- Pd3Se8 [R-3]: DFT-r2SCAN median-to-maximum ratio of the plasma frequencies along the three principal axes 1, α$_{sol}$ (flat surface) 51 %, visible light transmittance of a film 10 nm thick 37 %, localized surface plasmon resonance quality factor −ε$_{1}$/ε$_{2}$ at 633 nm 0.00, R at 633 nm 43 %, reflectance difference between polarizations at 633 nm 17 points
- Sr$_{3}$Sn$_{5}$ [Cmcm, no. 63]: DFT-r2SCAN calculated density 5.60 g cm⁻³, energy relative to competing phases 22 meV/atom, crystal binding energy relative to isolated atoms 3.34 eV per atom, density of states at the Fermi level 0.40 per eV per atom
- NaCu$_{4}$S$_{4}$ [P$\bar{3}$m1, no. 164]: DFT-r2SCAN electrical resistivity of a square nanowire 8 nm wide at 300 K (r2SCAN) 32.6 micro-ohm cm
- IrSbS [Pca2$_{1}$, no. 29]: rev-vdW-DF2 ΔH$_{f}$ -0.49 eV per atom